First-principles data

compound, functional, remark, result
rhombohedral InGaZnO₄ (112̄0) covered by tetragonal TiAlN₂ (001) [rock salt (100)], r2SCAN+rVV10 with HSE06 band edges, this method failed a lab check: a barrier's change between two metals on one substrate, Schottky barrier to the conduction band -0.211 eV; Schottky barrier to the valence band 3.20 eV
perovskite KMgH₃ (110)/rhombohedral B (112̄0), r2SCAN+rVV10 with HSE06 band edges, -, band offset VBM(KMgH₃) − VBM(B) -2.84 eV; band offset CBM(KMgH₃) − CBM(B) -1.28 eV
TiO₂ (110) (P4₂/mnm)/tetragonal PdS (110), r2SCAN+rVV10 with HSE06 band edges, -, band offset VBM(TiO₂) − VBM(PdS) -2.20 eV; band offset CBM(TiO₂) − CBM(PdS) 0.294 eV
In₀.₁₂₅Al₀.₅Ga₀.₃₇₅As/In₀.₃₁₂₅Ga₀.₆₈₇₅As₀.₄₃₇₅P₀.₅₆₂₅ interface (substrate: In₀.₃₇₅Al₀.₆₂₅As(001)), HSE06 + spin-orbit coupling, -, band offset CBM(In₀.₃₁₂₅Ga₀.₆₈₇₅As₀.₄₃₇₅P₀.₅₆₂₅) − CBM(In₀.₁₂₅Al₀.₅Ga₀.₃₇₅As) -0.287 eV; band offset VBM(In₀.₁₂₅Al₀.₅Ga₀.₃₇₅As) − VBM(In₀.₃₁₂₅Ga₀.₆₈₇₅As₀.₄₃₇₅P₀.₅₆₂₅) -0.0997 eV; theoretical energy gap of In₀.₁₂₅Al₀.₅Ga₀.₃₇₅As 1.55 eV; theoretical energy gap of In₀.₃₁₂₅Ga₀.₆₈₇₅As₀.₄₃₇₅P₀.₅₆₂₅ 1.16 eV